Relaxed structures from a DFT study of interstitial H near the interface of HfO2 on Ge(001)

They can include metastable forms and reference structures, such as a clean host or a free molecule. Learned potentials proposed many of the starting structures, and made any amorphous part.

A periodic cell (Ge88H5Hf37O86, net moment 1 μB), relaxed in r2SCAN:
216
Lattice="11.3521 0 0 0 11.3521 0 -0.0988 -0.4446 27.7928" pbc="T T T"
Ge 0.373 2.488 0.474
Ge 8.101 5.465 0.499
Ge 11.13 8.746 0.502
Ge 2.653 0.064 0.58
Ge 5.086 3.261 0.665
Ge 3.315 5.068 0.666
Ge 8.839 11.266 0.761
H 5.178 8.012 1.204
Ge 7.029 9.797 1.631
Ge 9.784 7.009 1.662
Ge 4.18 1.4 1.94
Ge 4.24 7.002 1.903
Ge 1.477 4.143 1.952
Ge 1.322 9.922 1.993
Ge 10.126 1.444 2.072
Ge 6.902 4.098 2.059
Ge 11.278 5.632 3.157
Ge 8.452 8.453 3.188
Ge 5.672 11.283 3.199
Ge 2.781 8.427 3.279
Ge 8.503 2.772 3.358
Ge 5.632 5.669 3.43
Ge 0.025 -0.051 3.52
Ge 2.765 2.707 3.453
Ge 7.063 1.313 4.708
Ge 9.912 4.263 4.715
Ge 1.342 7.017 4.664
Ge 9.85 9.833 4.726
Ge 4.237 9.89 4.674
Ge 4.212 4.195 4.776
Ge 7.089 7.102 4.751
Ge 1.418 1.353 4.926
Ge 8.473 -0.067 6.141
Ge 5.676 2.78 6.136
Ge 2.777 5.635 6.121
Ge 11.312 8.435 6.116
Ge 5.649 8.505 6.145
Ge 2.878 -0.084 6.218
Ge 11.31 2.837 6.194
Ge 8.506 5.68 6.157
Ge 7.083 4.223 7.548
Ge 4.202 7.063 7.533
Ge 4.296 1.377 7.602
Ge 9.881 1.377 7.566
Ge 1.409 4.249 7.592
Ge 9.931 7.066 7.604
Ge 1.391 9.842 7.554
Ge 7.082 9.902 7.585
Ge -0.021 -0.061 8.946
Ge 5.633 5.644 8.94
Ge 5.706 -0.036 9.018
Ge 2.856 2.824 8.978
Ge 8.506 2.834 8.989
Ge 0.006 5.658 9.013
Ge 2.796 8.448 8.995
Ge 8.53 8.522 9.005
Ge 1.413 1.37 10.316
Ge 7.066 7.078 10.321
Ge 7.119 1.408 10.416
Ge 9.974 4.221 10.415
Ge 4.24 4.264 10.436
Ge 4.241 9.882 10.364
Ge 1.377 7.079 10.475
Ge 9.957 9.929 10.479
Ge 2.832 -0.016 11.726
Ge 8.541 5.737 11.716
Ge 0.053 2.739 11.797
Ge 5.686 2.818 11.809
Ge 5.643 8.447 11.763
Ge 8.587 0.077 11.875
Ge 2.763 5.635 11.884
Ge 0.022 8.524 11.96
Ge 7.29 4.163 13.091
Ge 7.06 9.977 13.087
Ge 4.18 1.426 13.169
Ge 1.347 4.193 13.299
Ge 4.214 7.049 13.251
Ge 9.912 7.058 13.326
Ge 1.524 9.996 13.301
Ge 10.061 1.408 13.391
Ge 5.929 5.705 14.297
Ge 5.524 -0.1 14.462
Ge 10.819 5.142 14.504
Ge 8.226 8.429 14.539
Ge 9.112 3.352 14.55
Ge 3.217 8.832 14.633
Ge 2.648 2.604 14.692
O 6.797 7.288 14.719
Ge 0.319 0.163 14.839
O 4.385 10.103 15.282
O 1.506 1.407 15.529
H 6.314 0.573 15.599
H 11.263 5.399 15.93
O 5.908 5.242 16.016
O 3.545 2.883 16.157
O 8.647 3.079 16.238
O 2.586 8.507 16.213
O 10.97 10.801 16.249
O 8.059 8.872 16.267
O 3.073 5.69 16.358
O 8.501 6.003 16.67
Hf 6.611 7.163 16.857
O 0.007 7.98 17.049
O 5.022 8.178 17.191
Hf 7.497 4.226 17.438
Hf 1.892 6.951 17.405
O 4.375 0.616 17.473
O 8.098 0.553 17.531
O 5.776 3.093 17.544
O 2.134 10.729 17.515
Hf 4.003 4.442 17.566
Hf 4.054 9.878 17.652
Hf 2.448 1.392 17.756
O 0.303 5.687 17.814
Hf 0.34 9.798 17.943
Hf 6.264 1.206 18.091
O 2.211 3.4 18.147
Hf 8.157 9.883 18.145
Hf 9.879 6.758 18.154
O 6.173 10.355 18.31
O 5.834 5.702 18.364
O 7.661 7.77 18.526
O 0.515 1.237 18.604
Hf 9.756 1.562 18.583
O 9.942 10.863 18.699
O 2.025 8.422 18.821
O 8.023 2.739 18.946
O 10.464 3.511 18.91
O 2.832 5.726 18.898
O 8.318 5.291 18.951
O 9.978 8.586 19.052
Hf 0.882 4.389 19.277
O 4.033 9.977 19.662
O 2.865 1.172 19.811
O 4.268 3.753 19.93
Hf 6.805 6.503 19.93
O 5.833 1.009 20.001
O 0.64 10.258 20.002
O 10.346 6.047 20.053
O 7.938 10.211 20.195
Hf 9.127 4.106 20.421
O 5.992 8.212 20.533
O 10.071 1.471 20.629
Hf 0.995 0.935 20.728
Hf 2.457 9.122 20.728
Hf 9.881 9.904 20.708
Hf 5.881 10.286 20.712
O 1.167 2.949 20.785
Hf 3.415 5.425 20.866
Hf 4.43 2.083 20.986
O 1.313 5.472 21.011
O 7.916 5.54 21.324
O 3.36 7.377 21.276
O 5.397 5.789 21.471
O 9.39 8.291 21.845
O 10.468 4.357 21.937
O 8.117 3.088 21.978
Hf 10.867 6.584 21.969
O 0.749 8.287 21.966
O 1.923 10.822 22.038
O 4.155 9.566 22.064
O 10.702 10.945 22.282
O 5.335 0.357 22.356
Hf 5.119 7.788 22.407
O 3.121 1.734 22.468
O 8.084 0.324 22.569
O 5.325 3.155 22.631
Hf 0.974 3.917 22.595
O 3.021 4.39 22.572
Hf 9.482 1.644 22.681
Hf 6.814 4.506 22.681
O 6.702 9.29 22.725
O 0.283 1.945 23.154
Hf 3.554 -0.166 23.344
O 6.71 6.784 23.41
Hf 0.585 9.739 23.404
O 0.711 5.794 23.529
O 9.459 6.403 23.521
Hf 8.322 8.193 23.633
Hf 6.695 -0.187 23.917
Hf 3.721 3.163 24.02
O 4.375 7.311 24.228
O 2.447 9.627 24.221
O 9.49 3.366 24.442
O 10.297 8.941 24.388
O 1.69 3.61 24.623
O 7.237 4.681 24.628
O 9.596 0.888 24.681
O 4.901 10.411 24.702
O 2.909 1.322 24.885
O 7.983 9.863 24.934
O 6.937 1.529 25.011
O 4.602 4.619 25.042
O 0.384 -0.335 25.104
Hf 0.91 1.641 25.1
Hf 9.269 5.255 25.133
Hf 5.833 6.167 25.21
Hf 1.403 5.685 25.475
O 8.034 7.127 25.629
Hf 3.675 8.788 25.605
Hf 9.799 10.475 25.625
Hf 8.563 2.198 25.848
O 2.228 7.412 25.903
O 10.927 5.675 26.143
O 5.523 7.923 26.38
O 10.988 2.314 26.626
O 8.599 4.03 26.932
O 2.407 4.737 26.938
O 8.646 0.437 27.041
H 0.393 7.936 27.004
H 5.48 2.421 27.058
Ge 7.152 7.792 27.173
O 3.28 9.958 27.176
O 6.693 5.977 27.47
O 1.49 0.871 27.577
O 9.938 9.677 27.628

A periodic cell (Ge88H5Hf37O86, net moment 1 μB), relaxed in r2SCAN:
216
Lattice="11.3521 0 0 0 11.3521 0 -0.0988 -0.4446 27.7928" pbc="T T T"
H 5.859 10.93 0.131
Ge 0.325 2.431 0.476
Ge 5.833 7.916 0.488
Ge 11.112 8.729 0.486
Ge 2.628 0.041 0.623
Ge 8.141 5.498 0.551
Ge 5.093 3.207 0.663
Ge 3.282 4.976 0.655
Ge 8.835 11.253 0.694
Ge 6.697 10.151 1.192
Ge 9.8 7.014 1.705
Ge 1.432 4.082 1.949
Ge 4.163 1.38 1.972
Ge 6.917 4.065 2.049
Ge 4.197 6.866 1.956
Ge 1.303 9.882 2.004
Ge 10.102 1.369 2.1
Ge 11.281 5.6 3.188
Ge 5.663 11.236 3.205
Ge 2.788 8.402 3.281
Ge 8.479 8.388 3.297
Ge 8.495 2.728 3.362
Ge 2.744 2.682 3.47
Ge 5.639 5.58 3.475
Ge 0.022 11.245 3.55
Ge 7.083 1.247 4.709
Ge 9.911 4.211 4.727
Ge 1.365 6.971 4.678
Ge 4.26 9.83 4.687
Ge 4.204 4.128 4.812
Ge 7.09 7.03 4.794
Ge 9.867 9.784 4.782
Ge 1.417 1.31 4.939
Ge 5.68 2.7 6.144
Ge 2.788 5.59 6.148
Ge 11.314 2.792 6.213
Ge 8.517 5.608 6.194
Ge -0.009 8.38 6.151
Ge 5.658 8.448 6.176
Ge 2.891 11.224 6.224
Ge 8.484 11.241 6.175
Ge 4.297 1.327 7.623
Ge 9.886 1.341 7.59
Ge 1.407 4.211 7.609
Ge 7.079 4.155 7.564
Ge 4.203 7.019 7.561
Ge 9.935 7.019 7.62
Ge 1.411 9.804 7.574
Ge 7.083 9.861 7.606
Ge -0.01 -0.098 8.961
Ge 5.709 -0.078 9.041
Ge 2.858 2.787 8.99
Ge 8.51 2.791 9.014
Ge 0.01 5.618 9.036
Ge 5.639 5.593 8.953
Ge 2.806 8.411 9.02
Ge 8.536 8.483 9.02
Ge 1.416 1.339 10.33
Ge 7.07 7.037 10.33
Ge 7.12 1.372 10.436
Ge 4.24 4.229 10.45
Ge 9.972 4.188 10.432
Ge 4.245 9.847 10.385
Ge 1.377 7.049 10.491
Ge 9.963 9.893 10.49
Ge 2.837 -0.043 11.738
Ge 8.545 5.707 11.733
Ge 0.054 2.71 11.809
Ge 5.688 2.789 11.821
Ge 5.649 8.411 11.773
Ge 8.595 0.045 11.886
Ge 2.765 5.606 11.895
Ge 0.025 8.495 11.978
Ge 7.286 4.139 13.104
Ge 7.064 9.949 13.089
Ge 4.18 1.404 13.176
Ge 1.345 4.169 13.304
Ge 4.211 7.026 13.261
Ge 9.914 7.03 13.343
Ge 1.523 9.977 13.311
Ge 10.061 1.384 13.4
Ge 5.927 5.688 14.303
Ge 5.534 -0.117 14.462
Ge 10.82 5.114 14.519
Ge 8.226 8.406 14.544
Ge 9.11 3.33 14.56
Ge 3.223 8.82 14.635
Ge 2.65 2.591 14.694
O 6.792 7.275 14.715
Ge 0.326 0.155 14.848
O 4.389 10.092 15.274
O 1.505 1.404 15.526
H 6.328 0.553 15.595
H 11.267 5.362 15.947
O 5.897 5.234 16.018
O 3.565 2.9 16.133
O 8.644 3.067 16.245
O 2.58 8.515 16.209
O 10.959 10.803 16.25
O 3.069 5.703 16.341
O 8.057 8.869 16.26
O 8.494 5.999 16.655
Hf 6.6 7.161 16.861
O 0.006 7.987 17.044
O 5.013 8.181 17.182
Hf 7.489 4.226 17.441
Hf 1.89 6.958 17.401
O 4.365 0.622 17.472
O 8.088 0.56 17.524
O 5.768 3.096 17.543
O 2.125 10.732 17.513
Hf 3.997 4.447 17.55
Hf 4.049 9.882 17.658
Hf 2.439 1.387 17.799
O 0.301 5.69 17.79
Hf 0.333 9.802 17.949
Hf 6.254 1.209 18.094
O 2.198 3.407 18.117
Hf 9.872 6.76 18.14
Hf 8.149 9.891 18.141
O 6.166 10.362 18.29
O 5.832 5.708 18.357
O 7.653 7.774 18.517
O 0.5 1.241 18.61
Hf 9.741 1.572 18.577
O 9.931 10.874 18.701
O 2.03 8.432 18.818
O 8.005 2.742 18.943
O 10.449 3.522 18.885
O 8.311 5.296 18.942
O 2.83 5.735 18.879
O 9.966 8.593 19.033
Hf 0.867 4.388 19.26
O 4.037 9.985 19.662
O 2.85 1.172 19.826
O 4.25 3.756 19.92
Hf 6.801 6.51 19.931
O 5.82 1.012 20.002
O 10.346 6.053 20.026
O 0.634 10.262 19.999
O 7.926 10.219 20.19
Hf 9.112 4.104 20.422
O 5.996 8.228 20.532
O 10.049 1.523 20.625
Hf 0.945 0.942 20.75
Hf 2.456 9.145 20.731
Hf 9.862 9.891 20.706
Hf 5.874 10.301 20.728
O 1.18 2.956 20.765
Hf 3.41 5.441 20.845
Hf 4.419 2.096 20.993
O 1.309 5.48 20.987
O 7.906 5.538 21.311
O 3.346 7.391 21.293
O 5.382 5.805 21.44
O 9.395 8.291 21.833
O 10.478 4.35 21.902
Hf 10.883 6.597 21.933
O 8.095 3.111 21.983
O 0.755 8.308 21.953
O 1.921 10.857 22.026
O 4.147 9.585 22.069
O 10.699 10.974 22.245
O 5.325 0.37 22.359
Hf 5.12 7.799 22.396
O 3.124 1.78 22.492
O 8.062 0.35 22.569
O 5.317 3.172 22.623
Hf 0.98 3.926 22.572
O 3.024 4.433 22.57
Hf 9.45 1.682 22.681
Hf 6.79 4.542 22.702
O 6.691 9.289 22.742
O 0.285 1.954 23.116
O 6.708 6.748 23.35
Hf 3.547 -0.124 23.351
Hf 0.563 9.761 23.382
O 0.715 5.801 23.5
O 9.5 6.391 23.452
Hf 8.323 8.154 23.668
Hf 6.686 -0.192 23.926
Hf 3.746 3.239 24.028
O 2.415 9.674 24.19
O 4.521 7.47 24.301
O 9.491 3.38 24.43
O 10.3 8.949 24.378
O 1.681 3.637 24.613
O 7.25 4.644 24.642
O 9.59 0.914 24.667
O 4.871 10.447 24.73
O 2.889 1.359 24.899
O 7.988 9.877 24.921
O 6.933 1.528 25.024
O 4.688 4.718 24.972
O 0.373 -0.309 25.083
Hf 0.894 1.669 25.062
Hf 9.232 5.347 25.115
Hf 5.976 6.28 25.268
Hf 1.361 5.687 25.446
O 8.026 7.023 25.486
Hf 3.579 8.809 25.587
Hf 9.785 10.496 25.597
Hf 8.555 2.261 25.814
O 2.115 7.459 25.79
O 10.912 5.689 26.149
O 10.992 2.324 26.632
O 5.126 7.727 26.655
O 2.448 4.804 26.919
O 8.706 0.476 27.027
O 8.561 4.089 26.953
H 0.392 7.914 26.998
H 5.471 2.345 27.057
O 3.228 9.924 27.221
O 1.456 0.825 27.624
O 6.675 6.033 27.632
O 9.908 9.64 27.612

A periodic cell (Ge88H5Hf37O86, charge -1), relaxed in r2SCAN:
216
Lattice="11.3521 0 0 0 11.3521 0 -0.0988 -0.4446 27.7928" pbc="T T T"
Ge 0.351 2.484 0.479
Ge 8.134 5.38 0.5
Ge 11.117 8.768 0.549
Ge 2.652 0.081 0.601
Ge 5.023 3.299 0.688
Ge 3.32 5.204 0.76
Ge 8.717 11.227 0.788
Ge 6.77 9.743 1.618
Ge 9.74 7.035 1.683
Ge 4.474 7.251 1.689
Ge 1.455 4.17 1.931
Ge 4.178 1.418 1.977
Ge 10.075 1.423 2.041
Ge 1.331 9.934 2.023
Ge 6.868 4.089 2.078
Ge 5.684 -0.041 3.246
Ge 11.265 5.651 3.164
Ge 2.851 8.4 3.212
Ge 8.36 8.517 3.165
Ge 5.595 5.755 3.345
Ge 2.738 2.739 3.45
Ge 8.498 2.781 3.364
Ge -0.001 -0.031 3.515
Ge 1.358 7.058 4.633
Ge 7.042 1.352 4.735
Ge 4.215 4.247 4.733
Ge 9.895 4.284 4.717
Ge 7.067 7.109 4.739
Ge 9.82 9.839 4.707
Ge 4.206 9.915 4.673
Ge 1.396 1.374 4.919
Ge 8.46 -0.05 6.139
Ge 5.659 2.828 6.129
Ge 2.768 5.658 6.098
Ge 5.63 8.522 6.133
Ge 11.3 8.452 6.092
Ge 2.852 -0.068 6.217
Ge 11.292 2.853 6.193
Ge 8.484 5.699 6.156
Ge 4.189 7.077 7.526
Ge 1.367 9.857 7.549
Ge 4.281 1.402 7.586
Ge 9.867 1.39 7.567
Ge 7.065 4.246 7.556
Ge 1.404 4.268 7.578
Ge 9.922 7.084 7.59
Ge 7.067 9.912 7.577
Ge 11.314 -0.049 8.949
Ge 5.616 5.664 8.944
Ge 5.691 -0.021 9.004
Ge 2.843 2.839 8.971
Ge 8.489 2.847 8.988
Ge -0.005 5.671 9.001
Ge 2.781 8.461 8.986
Ge 8.518 8.535 8.999
Ge 1.404 1.381 10.312
Ge 7.055 7.092 10.319
Ge 7.105 1.414 10.413
Ge 9.966 4.231 10.408
Ge 4.228 4.273 10.435
Ge 4.229 9.893 10.354
Ge 1.367 7.087 10.469
Ge 9.943 9.938 10.479
Ge 2.822 -0.009 11.723
Ge 8.53 5.744 11.709
Ge 0.044 2.745 11.797
Ge 5.673 2.823 11.807
Ge 5.632 8.459 11.76
Ge 8.573 0.083 11.876
Ge 2.75 5.641 11.883
Ge 0.011 8.529 11.956
Ge 7.285 4.164 13.085
Ge 7.048 9.983 13.091
Ge 4.172 1.426 13.172
Ge 4.207 7.052 13.246
Ge 1.339 4.196 13.302
Ge 9.905 7.06 13.319
Ge 1.518 9.995 13.3
Ge 10.053 1.409 13.391
Ge 5.922 5.701 14.293
Ge 5.512 -0.103 14.47
Ge 9.107 3.353 14.546
Ge 10.809 5.146 14.501
Ge 8.218 8.428 14.532
Ge 3.209 8.827 14.635
Ge 2.638 2.599 14.696
O 6.793 7.283 14.723
Ge 0.31 0.156 14.837
O 4.384 10.09 15.298
O 1.5 1.396 15.539
H 6.298 0.575 15.61
H 11.251 5.409 15.925
O 5.911 5.233 16.015
O 3.53 2.86 16.175
O 8.643 3.073 16.238
O 2.587 8.491 16.221
O 8.052 8.858 16.268
O 10.973 10.783 16.252
O 3.076 5.666 16.372
O 8.502 5.992 16.677
Hf 6.612 7.148 16.854
O 0.015 7.959 17.058
O 5.014 8.145 17.211
Hf 7.499 4.213 17.439
Hf 1.901 6.932 17.415
O 8.101 0.536 17.531
O 4.372 0.596 17.471
O 5.777 3.073 17.542
O 2.135 10.711 17.523
Hf 4.005 4.42 17.581
Hf 2.453 1.379 17.735
Hf 4.051 9.852 17.656
O 0.314 5.669 17.829
Hf 0.341 9.779 17.941
Hf 6.263 1.183 18.078
Hf 8.158 9.863 18.138
O 2.211 3.381 18.169
Hf 9.884 6.736 18.16
O 6.172 10.333 18.297
O 5.841 5.673 18.369
O 7.656 7.752 18.529
O 0.521 1.211 18.603
Hf 9.755 1.545 18.587
O 9.943 10.845 18.695
O 2.04 8.399 18.835
O 8.027 2.724 18.947
O 10.472 3.488 18.914
O 2.84 5.71 18.914
O 8.332 5.274 18.952
O 9.969 8.57 19.046
Hf 0.881 4.371 19.297
O 4.037 9.955 19.671
O 2.875 1.158 19.803
O 4.278 3.737 19.93
Hf 6.809 6.481 19.928
O 5.838 0.988 19.989
O 0.634 10.222 20.004
O 10.361 6.024 20.061
O 7.932 10.19 20.188
Hf 9.131 4.079 20.43
O 5.991 8.186 20.542
O 10.073 1.449 20.627
Hf 1.008 0.908 20.697
Hf 2.465 9.095 20.747
Hf 9.875 9.902 20.702
Hf 5.882 10.264 20.711
O 1.176 2.919 20.802
Hf 3.422 5.403 20.878
Hf 4.442 2.065 20.979
O 1.323 5.45 21.029
O 7.918 5.514 21.317
O 3.364 7.349 21.326
O 5.401 5.77 21.474
O 9.424 8.279 21.834
O 10.489 4.305 21.93
O 8.121 3.07 21.978
Hf 10.908 6.552 21.971
O 0.779 8.264 22
O 1.939 10.812 22.019
O 4.165 9.539 22.076
O 5.351 0.331 22.341
O 10.71 10.942 22.276
Hf 5.142 7.762 22.426
O 3.139 1.73 22.473
O 8.089 0.304 22.552
O 5.339 3.133 22.618
Hf 0.99 3.867 22.625
O 3.032 4.366 22.583
Hf 9.495 1.629 22.704
Hf 6.817 4.494 22.685
O 6.72 9.255 22.719
O 0.294 1.926 23.227
Hf 3.572 -0.167 23.328
O 6.733 6.726 23.396
Hf 0.563 9.744 23.407
O 0.71 5.73 23.544
O 9.486 6.362 23.488
Hf 8.349 8.158 23.61
Hf 6.719 -0.218 23.916
Hf 3.758 3.143 24.029
O 2.431 9.665 24.216
O 4.518 7.396 24.33
O 9.484 3.29 24.408
O 10.296 8.925 24.389
O 7.269 4.638 24.63
O 9.529 0.823 24.674
O 1.744 3.586 24.66
O 4.909 10.391 24.691
O 2.974 1.3 24.892
O 7.978 9.807 24.939
O 6.893 1.509 24.995
O 4.667 4.634 24.997
O 0.364 -0.342 25.117
Hf 9.314 5.175 25.087
Hf 0.974 1.609 25.167
Hf 5.918 6.136 25.259
Hf 1.417 5.659 25.507
O 8.061 7.067 25.534
Hf 3.621 8.831 25.587
Hf 9.784 10.451 25.66
Hf 8.528 2.142 25.85
O 2.209 7.427 25.816
O 10.928 5.631 26.144
O 10.989 2.29 26.608
O 5.504 7.913 26.595
O 8.636 3.973 26.909
O 8.606 0.412 27.037
O 2.46 4.819 26.974
H 0.347 7.936 27.035
H 5.444 2.429 27.094
Ge 7.556 7.689 27.217
O 3.26 9.961 27.181
O 6.789 5.933 27.389
H 5.197 7.731 27.52
O 1.506 0.894 27.553
O 9.925 9.694 27.659

A periodic cell (Ge88H5Hf37O86, charge -1), relaxed in r2SCAN:
216
Lattice="11.3521 0 0 0 11.3521 0 -0.0988 -0.4446 27.7928" pbc="T T T"
Ge 0.354 2.473 0.476
Ge 8.086 5.45 0.464
Ge 11.102 8.756 0.517
Ge 2.666 0.069 0.588
Ge 5.056 3.262 0.694
Ge 3.291 5.069 0.684
Ge 8.741 11.236 0.755
H 5.189 8.049 1.2
Ge 6.809 9.795 1.583
Ge 9.712 7.048 1.655
Ge 4.228 7.027 1.879
Ge 4.167 1.409 1.989
Ge 10.069 1.425 2.044
Ge 1.433 4.159 1.954
Ge 1.311 9.935 1.992
Ge 6.888 4.113 2.057
Ge 11.24 5.673 3.146
Ge 8.359 8.532 3.141
Ge 5.705 -0.017 3.246
Ge 2.786 8.457 3.282
Ge 8.492 2.79 3.359
Ge 5.617 5.698 3.419
Ge -0.004 -0.032 3.506
Ge 2.731 2.735 3.459
Ge 7.035 1.378 4.75
Ge 9.892 4.293 4.71
Ge 1.325 7.048 4.653
Ge 7.072 7.141 4.739
Ge 9.81 9.847 4.702
Ge 4.229 9.946 4.681
Ge 4.194 4.225 4.771
Ge 1.384 1.372 4.923
Ge 8.458 -0.035 6.136
Ge 2.758 5.665 6.114
Ge 5.626 8.533 6.143
Ge 11.287 8.467 6.102
Ge 2.848 -0.058 6.223
Ge 5.66 2.837 6.16
Ge 11.285 2.86 6.193
Ge 8.482 5.712 6.151
Ge 4.183 7.09 7.532
Ge 4.276 1.407 7.599
Ge 9.862 1.401 7.57
Ge 1.394 4.271 7.585
Ge 7.064 4.27 7.566
Ge 9.916 7.091 7.595
Ge 1.364 9.867 7.555
Ge 7.069 9.926 7.578
Ge 5.69 -0.013 9.011
Ge 11.312 -0.036 8.952
Ge 2.839 2.848 8.979
Ge 8.487 2.862 8.99
Ge -0.01 5.68 9.007
Ge 5.614 5.683 8.953
Ge 2.777 8.472 8.992
Ge 8.517 8.547 9.002
Ge 1.401 1.39 10.318
Ge 7.053 7.109 10.326
Ge 7.104 1.428 10.415
Ge 9.963 4.241 10.415
Ge 4.225 4.287 10.438
Ge 4.228 9.902 10.36
Ge 1.364 7.097 10.473
Ge 9.943 9.951 10.482
Ge 2.822 0.001 11.725
Ge 8.529 5.758 11.712
Ge 0.044 2.757 11.801
Ge 5.67 2.835 11.807
Ge 5.633 8.475 11.767
Ge 8.574 0.097 11.878
Ge 2.748 5.653 11.888
Ge 0.011 8.542 11.96
Ge 7.281 4.177 13.083
Ge 7.05 9.999 13.096
Ge 4.168 1.44 13.17
Ge 4.208 7.065 13.248
Ge 1.339 4.207 13.307
Ge 9.904 7.073 13.322
Ge 1.518 10.009 13.303
Ge 10.057 1.419 13.394
Ge 5.921 5.714 14.294
Ge 5.514 -0.083 14.469
Ge 9.104 3.365 14.54
Ge 10.807 5.157 14.503
Ge 8.221 8.441 14.534
Ge 3.212 8.841 14.636
Ge 2.641 2.612 14.699
O 6.797 7.294 14.719
Ge 0.317 0.172 14.847
O 4.384 10.109 15.289
O 1.505 1.412 15.54
H 6.299 0.593 15.608
H 11.247 5.414 15.929
O 5.908 5.244 16.012
O 3.563 2.884 16.149
O 8.637 3.082 16.224
O 2.592 8.501 16.217
O 8.063 8.87 16.267
O 10.981 10.795 16.257
O 3.077 5.682 16.354
O 8.506 5.999 16.668
Hf 6.623 7.157 16.855
O 0.015 7.972 17.051
O 5.029 8.166 17.195
Hf 7.506 4.221 17.44
Hf 1.901 6.941 17.407
O 8.114 0.547 17.537
O 4.383 0.614 17.482
O 5.789 3.084 17.54
O 2.146 10.714 17.523
Hf 4.012 4.431 17.558
Hf 4.071 9.873 17.654
Hf 2.451 1.376 17.779
O 0.314 5.675 17.814
Hf 0.351 9.787 17.953
Hf 6.277 1.198 18.092
O 2.217 3.389 18.14
Hf 8.169 9.874 18.147
Hf 9.89 6.752 18.158
O 6.185 10.348 18.292
O 5.853 5.688 18.361
O 7.676 7.762 18.524
O 0.523 1.22 18.611
Hf 9.772 1.545 18.598
O 9.954 10.848 18.702
O 2.023 8.405 18.832
O 8.035 2.732 18.946
O 10.477 3.494 18.913
O 8.34 5.285 18.947
O 2.847 5.713 18.893
O 9.992 8.576 19.061
Hf 0.892 4.374 19.279
O 4.048 9.959 19.663
O 2.871 1.15 19.821
O 4.278 3.729 19.919
Hf 6.819 6.492 19.929
O 5.844 0.992 20
O 0.651 10.249 20.013
O 10.368 6.032 20.05
O 7.943 10.198 20.192
Hf 9.14 4.098 20.424
O 6.003 8.197 20.528
O 10.09 1.44 20.638
Hf 2.471 9.105 20.738
Hf 9.888 9.909 20.721
Hf 5.89 10.268 20.721
Hf 1.001 0.914 20.764
O 1.189 2.93 20.782
Hf 3.433 5.404 20.858
Hf 4.439 2.063 20.988
O 1.332 5.456 21.007
O 7.929 5.525 21.316
O 3.377 7.357 21.271
O 5.41 5.769 21.454
O 9.427 8.283 21.841
O 10.494 4.327 21.925
O 8.131 3.073 21.968
Hf 10.911 6.571 21.96
O 0.79 8.27 21.981
O 4.171 9.546 22.068
O 1.946 10.801 22.05
O 10.737 10.928 22.291
O 5.356 0.333 22.355
Hf 5.131 7.763 22.412
O 3.136 1.711 22.473
O 8.113 0.303 22.557
O 5.339 3.131 22.621
Hf 0.998 3.895 22.596
O 3.044 4.364 22.56
Hf 9.499 1.642 22.701
Hf 6.823 4.488 22.674
O 6.721 9.264 22.72
O 0.311 1.92 23.153
Hf 3.578 -0.186 23.358
O 6.726 6.749 23.383
Hf 0.611 9.72 23.426
O 0.749 5.773 23.52
O 9.501 6.368 23.48
Hf 8.348 8.153 23.627
Hf 6.727 -0.215 23.911
Hf 3.746 3.147 24.024
O 4.399 7.296 24.23
O 2.477 9.611 24.241
O 9.504 3.322 24.414
O 10.325 8.918 24.399
O 1.716 3.59 24.618
O 7.262 4.637 24.608
O 9.596 0.857 24.678
O 4.933 10.396 24.704
O 2.94 1.305 24.895
O 8.007 9.826 24.926
O 6.939 1.512 24.989
O 4.63 4.606 25.025
O 0.398 -0.345 25.112
Hf 0.941 1.624 25.117
Hf 9.297 5.23 25.104
Hf 5.88 6.152 25.217
Hf 1.438 5.679 25.476
O 8.082 7.047 25.538
Hf 3.73 8.773 25.629
Hf 9.809 10.456 25.639
Hf 8.561 2.177 25.84
O 2.274 7.395 25.92
O 10.952 5.656 26.116
O 5.603 7.932 26.342
O 10.996 2.297 26.613
O 8.625 4.006 26.916
O 2.419 4.707 26.93
O 8.629 0.426 27.026
H 0.359 7.933 27.017
H 5.446 2.42 27.085
Ge 7.278 7.786 27.132
O 3.3 9.964 27.181
O 6.702 5.943 27.391
O 1.503 0.881 27.576
O 9.94 9.704 27.646
